Calculated properties

Q: What does r2SCAN+rVV10 give for a shorted MIM structure with iridium-terminated IrAl(001) plates and a (001)-oriented P4mm PbTiO₃ insulator (17 cation planes thick, ending in PbO, CsCl-type IrAl strained to fit the film, abrupt single-domain model, at the interface that the polarization points toward) (remark: not checked against measurements; the electrode is strained by up to 8.3%)?
A: The N_contacts/A for Pb(film)–Ir(electrode) is 6.6 per nm², the minimum Pb(film)–Ir(electrode) interatomic distance d_min is 2.68 Å and the average Pb(film)–Ir(electrode) contact distance is 2.68 Å.